Q: What does LAK on r2SCAN geometries give for an O atom (bonded to 2 In, 1 Ga and 1 Zn; 3.93 Å from the defect) at interstitial H (charge -1; as a hydroxyl; nearest metals Ga at 2.4 Å, Ga at 2.4 Å, Zn at 2.6 Å, Zn at 3.1 Å and Zn at 3.1 Å) in amorphous InGaZnO4 (remark: such values missed their lab check; a learned potential made the glass; metals trap two of the electrons, and in HSE06 such forms are almost never as stable as charge +1; includes a lasting rearrangement of the glass)?
A: The ¹⁷O quadrupole coupling C_Q (eQV_zz/h) is 2.83 MHz.